{"compound": "Y2W3Si4", "space_group": "P21/c", "method": "r²SCAN", "bulk modulus [GPa]": 176}
{"compound": "monoclinic Zr4V2In3C3", "space_group": "No. 15", "method": "r²SCAN", "electrons per atom (filled shells, Zr 4d)": 3.0, "band centre from the Fermi level (filled shells, Zr 4d) [eV]": -2.75, "electrons per atom (filled shells, V 3d)": 3.8, "band centre from the Fermi level (filled shells, V 3d) [eV]": -2.19, "electrons per atom (filled shells, In 5s)": 1.2, "band centre from the Fermi level (filled shells, In 5s) [eV]": -5.65}
{"compound": "Pd6B", "space_group": "Fddd", "method": "r²SCAN", "resistivity times mean free path along worst axis [×10⁻¹⁶ Ω m²]": 11.9}
{"compound": "monoclinic K2TbPuTe4", "space_group": "No. 10", "method": "r2SCAN+rVV10", "hole mass (at 4° from a) [m_e]": 0.31, "hole mass (along b) [m_e]": 1.0, "hole mass (at 4° from the normal to the ab plane) [m_e]": 3.1}
{"compound": "Zn2SnS4", "space_group": "P-42m", "method": "r²SCAN", "shear modulus [GPa]": 28.2, "Young's modulus [GPa]": 71.0, "Poisson ratio": 0.26, "density [g/cm³]": 4.02, "hydrostatic bulk modulus [GPa]": 49.2, "universal anisotropy index": 1.2}
{"compound": "tetragonal Ru4Ir5Zn", "space_group": "No. 123", "method": "r²SCAN", "energy of formation [eV per atom]": -0.1}
{"compound": "rhombohedral LaYAsS", "space_group": "No. 160", "method": "r2SCAN+rVV10", "mean Bader charge (La) [e]": 1.59, "mean Bader charge (Y) [e]": 1.81, "mean Bader charge (As) [e]": -1.84, "mean Bader charge (S) [e]": -1.56}
{"compound": "trigonal BiMgRuO6", "space_group": "No. 163", "method": "r²SCAN", "electron mass (in the ab plane) [m_e]": 1.2, "electron mass (along c) [m_e]": 11}